Simulation summary

formula, case, functional, remark, ⁷¹Ga quadrupole coupling C_Q (eQV_zz/h) [MHz]
amorphous Ga2O3, "Ga atom (bonded to 4 O; 3.56 Å from the defect) at interstitial H (charge +1; as a hydroxyl; nearest metals Ga at 2.3 Å, Ga at 2.4 Å, Ga at 2.7 Å, Ga at 2.7 Å and Ga at 3.0 Å)", HSE06 on r2SCAN geometries, such values missed their lab check; a learned potential made the glass, 22.3